Hf3BN (001) (P21/m, #11) / r2SCAN / surface energy σ: 2.76 J m-2
CoPd2Pt2 (0001) (R-3m, #166) / r2SCAN / surface energy σ: 1.32 J m-2
Ta2Os5Ga2 (Cmcm), (021) surface / r2SCAN (remark: perhaps lowered by a distortion) / surface energy σ: 2.74 J m-2
defect chalcopyrite ZnGa2Te4 (I-4), (100) surface / r2SCAN+rVV10 / surface energy σ: 0.55 J m-2
LaYSe3 (Cmcm), (130) surface / r2SCAN+rVV10 / surface energy σ: 0.71 J m-2
TiCd3 (P-6m2), (20-21) surface / r2SCAN+rVV10 / surface energy σ: 1.07 J m-2
Cd2Sn2SbAs3 (C2), (111) surface / r2SCAN+rVV10 / surface energy σ: 0.61 J m-2
Mg4TeSe3 (P-43m), (331) surface / r2SCAN+rVV10 / surface energy σ: 0.70 J m-2
Ho2Rh12As7 (10-10) (P-3, #147) / r2SCAN / surface energy σ: 1.50 J m-2
LiScHf4Zr15O39 (10-1) (P1, #1) / r2SCAN / surface energy σ: 1.32 J m-2
Mg2PtGa (110) (F-43m, #216) / r2SCAN / surface energy σ: 0.72 J m-2
Ce2Y2O7 (111) (Fd-3m, #227) / r2SCAN+rVV10 (remark: may be polar) / surface energy σ: 1.00 J m-2
NaSr5Mn6O18 (10-11) (P63/mcm, #193) / r2SCAN / surface energy σ: 1.19 J m-2
Ta3B2 (P4/mbm), (210) surface / r2SCAN / surface energy σ: 3.57 J m-2
Zr2As (100) (Pnnm, #58) / r2SCAN+rVV10 / surface energy σ: 1.83 J m-2
full-Heusler Fe2TaAl (111), non-spin-polarized / r2SCAN (remark: may be polar) / surface energy σ: 3.83 J m-2
AgCu15InB15S32 (P-4), (110) surface / r2SCAN / surface energy σ: 0.33 J m-2
hexagonal-diamond Ge (P63/mmc), (10-11) surface / r2SCAN / surface energy σ: 1.13 J m-2 [measured: Ge (Fd-3m): surface energy = 1.06 J/m² ({111} implied)]
Tm3Rh4Ge13 (100) (Pm-3n, #223) / r2SCAN / surface energy σ: 1.08 J m-2
MgSc8In22TcS48 (111) (P1, #1) / r2SCAN / surface energy σ: 0.27 J m-2
BaAg2TiS4 (100) (I222, #23) / r2SCAN+rVV10 / surface energy σ: 0.43 J m-2
Cs2AgVS4 (011) (Fddd, #70) / r2SCAN / surface energy σ: 0.08 J m-2
Nb3Ge (100) (P42/n, #86) / r2SCAN / surface energy σ: 2.30 J m-2
Th2O2S (105) (I4/mmm, #139) / r2SCAN / surface energy σ: 0.54 J m-2